Computed values

hydroxylated α-Al2O3(0001), with 15.3 bridging OH per nm², F atom (in F4Mo; bonded to Mo; accepting an H bond from O; one of 4 alike) of the adsorbed product of the step O-H* + O-MoF5* → (O)2MoF4* + HF (earlier: MoF6 binds at O-H and loses F as HF), coverage 0.73 per nm²
functional: r²SCAN ΔSCF on r²SCAN+rVV10 geometries
remark: its lab check passed, but had no case like this; the product may have lower forms
E_B(F 1s) (adsorbate-free surface E_vac = 0, calibrated to one experimental line): 688.23 eV

silanol-terminated SiO2 (α-cristobalite, (101) face) with 4.9 single ≡Si–OH sites per nm², F atom (in FXe; bonded to Xe) of reacted XeF2 (split into FHOXe (with OH from the slab, with no bond to the surface) and F (on Si)), 0.61 nm⁻² coverage
functional: PBEsol ΔSCF on r²SCAN+rVV10 geometries
remark: its lab check passed, but had no case like this; other products may be lower
E_B(F 1s) (adsorbate-free surface E_vac = 0, calibrated to one experimental line): 689.75 eV

hydroxylated (-111) surface of monoclinic HfO2 with 2.3 terminal and 2.3 bridging OH groups per nm², F atom (bonded to Xe) of intact adsorbed XeF2, 0.76 nm⁻² coverage
functional: r²SCAN ΔSCF on r²SCAN+rVV10 geometries
remark: its lab check passed, but had no case like this; at best metastable, as a reacted form is lower; less sure, as electrons probably drifted into a level that the hole pulls down
E_B(F 1s) (adsorbate-free surface E_vac = 0, calibrated to one experimental line): 690.26 eV